DFT results

Q: What does r2SCAN shifted to the HSE06 gap give for CaIn2P2 (P63/mmc)?
A: The refractive index at 589 nm (across c) is 3.60 and the refractive index at 589 nm (along c) is 3.91.

Q: What does r2SCAN shifted to the HSE06 gap give for FrTlCuF$_{6}$ (Imma)?
A: The refractive index at 589 nm (along a) is 1.65, the refractive index at 589 nm (along b) is 1.59 and the refractive index at 589 nm (along c) is 1.62.

Task: estimate the r2SCAN shifted to the HSE06 gap result for TlHIF$_{7}$ (P-1).
Answer: refractive index at 589 nm (at 53° from c) 1.64, refractive index at 589 nm (at 31° from a) 1.70 and refractive index at 589 nm (at 18° from b) 1.73

Task: estimate the r2SCAN+rVV10 shifted to the HSE06 gap result for C$_{15}$H$_{16}$ClCuN$_{3}$O$_{2}$ (P-1).
Answer: refractive index at 589 nm (nearly perpendicular to the bc plane) 1.58, refractive index at 589 nm (at 37° from c) 1.95 and refractive index at 589 nm (at 43° from b) 2.28

Task: estimate the r2SCAN+rVV10 shifted to the HSE06 gap result for K$_{3}$Ag$_{3}$Bi$_{2}$ (R-3m).
Answer: refractive index at 589 nm (across c) 4.22 and refractive index at 589 nm (along c) 6.04

Task: estimate the r2SCAN+rVV10 shifted to the HSE06 gap result for SbBO$_{3}$ (P-1).
Answer: refractive index at 589 nm (at 35° from a) 1.91, refractive index at 589 nm (at 41° from c) 2.02 and refractive index at 589 nm (at 41° from b) 2.09

Task: estimate the r2SCAN shifted to the HSE06 gap result for K$_{2}$BaMo$_{2}$O$_{8}$ (R-3m).
Answer: refractive index at 589 nm (across c) 1.88 and refractive index at 589 nm (along c) 1.87

Q: What does r2SCAN+rVV10 shifted to the HSE06 gap give for YAgBr$_{4}$ (C2/m)?
A: The refractive index at 589 nm (at 13° from a) is 1.96, the refractive index at 589 nm (along b) is 2.02 and the refractive index at 589 nm (at 15° from c) is 2.03.

Q: What does r2SCAN shifted to the HSE06 gap give for SrYAgS$_{3}$ (Cmcm)?
A: The refractive index at 589 nm (along a) is 2.57, the refractive index at 589 nm (along b) is 2.52 and the refractive index at 589 nm (along c) is 2.54.

Q: What does r2SCAN+U shifted to the HSE06 gap give for FeSc2VO6 (P1)?
A: The refractive index at 589 nm (nearly perpendicular to the ac plane) is 1.27, the refractive index at 589 nm (at 31° from c) is 2.23 and the refractive index at 589 nm (at 30° from a) is 2.50.

Task: estimate the r2SCAN shifted to the HSE06 gap result for BaLuSi$_{4}$N$_{7}$ (P6$_{3}$mc).
Answer: refractive index at 589 nm (across c) 2.21 and refractive index at 589 nm (along c) 2.22

Task: estimate the r2SCAN shifted to the HSE06 gap result for RbHIF$_{7}$ (P-1).
Answer: refractive index at 589 nm (at 57° from c) 1.53, refractive index at 589 nm (at 35° from a) 1.57 and refractive index at 589 nm (at 20° from b) 1.61

Q: What does r2SCAN+rVV10 shifted to the HSE06 gap give for C$_{7}$H$_{4}$BrF$_{2}$NO (P2$_{1}$2$_{1}$2$_{1}$)?
A: The refractive index at 589 nm (along a) is 1.76, the refractive index at 589 nm (along b) is 1.74 and the refractive index at 589 nm (along c) is 1.92.

Task: estimate the r2SCAN+rVV10 shifted to the HSE06 gap result for CsK2Br3 (P-3m1).
Answer: refractive index at 589 nm (across c) 1.64 and refractive index at 589 nm (along c) 1.65

Task: estimate the r2SCAN+rVV10 shifted to the HSE06 gap result for RbPdHBr$_{6}$ (P-1).
Answer: refractive index at 589 nm (at 35° from c) 2.56, refractive index at 589 nm (at 55° from c) 3.39 and refractive index at 589 nm (at 23° from a) 3.86

Task: estimate the r2SCAN+rVV10 shifted to the HSE06 gap result for AgCdCl$_{4}$ (P2$_{1}$/c).
Answer: refractive index at 589 nm (along b) 1.48, refractive index at 589 nm (at 55° from c) 1.82 and refractive index at 589 nm (at 27° from a) 2.55